Simulation summary

At the PET-OMat-S (machine-learned potential) level, RuPtW (P4/nmm, tetragonal) shows a lowest Γ-point phonon frequency excluding acoustic modes (imaginary reported as negative) of 45.94 cm⁻¹.
At the MACE-MPA-0 (machine-learned potential) level, AgNi4Sn (F-43m) shows a lowest Γ-point phonon frequency excluding acoustic modes (imaginary reported as negative) of 45.75 cm⁻¹.
At the HISS level, AuLaN (P4/nmm, tetragonal) shows a lowest Γ-point phonon frequency excluding acoustic modes (imaginary reported as negative) of 66.23 cm⁻¹.
According to PBEsol, RhKRb₂F₆ (Fm-3m, cubic) has a lowest Γ-point phonon frequency excluding acoustic modes (imaginary reported as negative) of -63.56 cm⁻¹.
At the HSE06 level, Mn₂La₂O₃Te₂ (I4/mmm, tetragonal) (under biaxial strain of -2.4% in the (100) plane, other dimensions fixed) shows a lowest Γ-point phonon frequency excluding acoustic modes (imaginary reported as negative) of 70.64 cm⁻¹.
At the rev-vdW-DF2 level, Bi2S2Se (R-3m) (+0.8% uniaxial strain along [1-100]) shows a lowest Γ-point phonon frequency excluding acoustic modes (imaginary reported as negative) of 45.17 cm⁻¹.
At the LDA level, BaPbCl4 (P4/mmm) shows a lowest Γ-point phonon frequency excluding acoustic modes (imaginary reported as negative) of 44.96 cm⁻¹, an average ε_∞ of 3.983, a static refractive index n(0) averaged over directions of 1.996 and an optical anisotropy Δn (n_e − n_o) of -0.035.
At the rVV10 level, InSbS₃ (Cmc2₁, orthorhombic) (at the lattice parameters of InAsS₃) shows a lowest Γ-point phonon frequency excluding acoustic modes (imaginary reported as negative) of 38.39 cm⁻¹.
At the PET-OMat-S+D3(BJ) (machine-learned potential) level, GaKTe₂ (I-42d, tetragonal) shows a lowest Γ-point phonon frequency excluding acoustic modes (imaginary reported as negative) of 31.81 cm⁻¹.
According to PBEsol, BaSr2CaSe4 (P2/m) (-3% uniaxial strain along [100]) has a lowest Γ-point phonon frequency excluding acoustic modes (imaginary reported as negative) of 59.81 cm⁻¹.
According to PET-OMat-S (machine-learned potential), In₂ZnTi₂Zr (I4/mmm, tetragonal) has a lowest Γ-point phonon frequency excluding acoustic modes (imaginary reported as negative) of 70.23 cm⁻¹.
According to PET-OMat-S (machine-learned potential), Ta₃TiSi₂ (Fmm2, orthorhombic) (under biaxial strain of +1.5% in the (001) plane) has a lowest Γ-point phonon frequency excluding acoustic modes (imaginary reported as negative) of 97.94 cm⁻¹.
According to BLYP, CaSrBr₂ (R-3m, rhombohedral) (remark: doubtful: it relaxed to a cell whose proportions differ from the given one's by over 8%) has a lowest Γ-point phonon frequency excluding acoustic modes (imaginary reported as negative) of 13.85 cm⁻¹.
At the r²SCAN level, AlGa₃N₄ (R3m, rhombohedral) (-0.8% uniaxial strain parallel to [11-20]) shows a lowest Γ-point phonon frequency excluding acoustic modes (imaginary reported as negative) of 106.7 cm⁻¹.
At the PBEsol level, orthorhombic BeSiN₂ (under biaxial strain of +1.6% in the (001) plane, other dimensions fixed) shows a lowest Γ-point phonon frequency excluding acoustic modes (imaginary reported as negative) of 288.3 cm⁻¹, an average ε_∞ of 4.625 and a static refractive index n(0) averaged over directions of 2.151.
At the SevenNet-0 (machine-learned potential) level, YSc2In3Te6 (C2/m) shows a lowest Γ-point phonon frequency excluding acoustic modes (imaginary reported as negative) of 29.44 cm⁻¹.